B on Si's site next to Te on Si's site in diamond cubic Si (space group Fd-3m) (charge 0, spin 1/2, about Cs symmetry, nucleus: Te with 1 B at 2.40 Å and 3 Si at 2.64 to 2.66 Å, part of the defect, 2.66 Å from the atom with the most spin) was studied in PBEsol on HSE06 geometries (remark: the cell is far too small for this state; sensitive to the k-mesh; the isotropic part lacks core polarization; in a test radical the isotropic part was over 25% off the all-electron value), where its isotropic ¹²⁵Te hyperfine coupling a equals -2422 MHz and its anisotropic ¹²⁵Te hyperfine constant b (A∥ = a + 2b) equals -5.23 MHz.